When a Cl–B defect pair (Cl_C–B_Si) in 4H-SiC (4H polytype, charge +1, spin 1/2, on the hexagonal site of C and the quasi-cubic site of Si, about C1 symmetry, nucleus: Si with 4 C at 1.89 to 1.91 Å and 1 Si at 2.64 Å, 2.64 Å from the atom with the most spin) is calculated with HSE06, the atomic spin population (Voronoi partitioning) is 0.056 electrons, the PAW-sphere p spin population of the atom is 0.001 electrons and the d-projected spin magnetization within the atom's PAW sphere is 0.015 electrons.